Ru(dmpd) adsorbed on Ru(10-15) precovered with 13.3 O per nm², 1.35 nm² cell, dmpd: 2,4-dimethylpentadienyl
functional: RPBE//rev-vdW-DF2
remark: the same calculation in rev-vdW-DF2 missed its lab check on clean surfaces; the search may have missed a lower arrangement of the layer; it binds differently on the clean surface
change in adsorption energy relative to the clean surface (positive = weaker binding): 1.73 eV

amorphous InGaZnO_x (In/Ga/Zn molar ratio 2/1/3), In atom (with a share of the trapped electrons; neighbours O at 2.16, 2.17 and 2.19 Å; nearest metal Zn at 2.62 Å; 4.66 Å from the defect) at interstitial H (charge -1; as a hydroxyl; nearest metals Zn at 2.1 Å, Zn at 2.3 Å, Zn at 2.4 Å, In at 2.5 Å and In at 2.7 Å)
functional: r2SCAN
remark: such values missed their lab check, which had only other elements; a learned potential made the glass; the structure isn't a minimum in HSE06; metals trap two of the electrons, and in HSE06 such forms are almost never as stable as charge +1; includes a lasting rearrangement of the glass
nuclear quadrupole interaction constant C_Q(¹¹⁵In): -305 MHz
asymmetry ηQ of the quadrupole coupling tensor: 0.37

second TS of Si-C bond breaking in the low-k organosilicate model cluster Si(OH)3-CH3 by OH⁻ in aqueous solution, 6 further explicit waters, etchant at 1 mol/L, associative path; at this point: Si-C breaks and H transfer
functional: ωB97M-V/SMD//B3LYP-D4
Wiberg bond order between the central Si and the leaving C: 0.20
net atomic charge of the silicon centre from intrinsic atomic orbitals: 1.87 e
IAO charge on the leaving C: -1.06 e

zinc-blende CdTe (space group F-43m), Ru on Cd's site, net spin 1 μB at charge +1 and 2 μB at charge 0, in a metastable form at charge 0
functional: DD-r²SCAN
remark: a lower electronic state was found; from an extrapolated curve; such barriers missed their lab check, and real ones can be far lower
classical electron-capture energy barrier from the crossing of the configuration-coordinate curves, initial charge +1: 1.02 eV
height of the crossing point above the initial-state minimum in the configuration coordinate diagram, hole capture at q = 0: 0.19 eV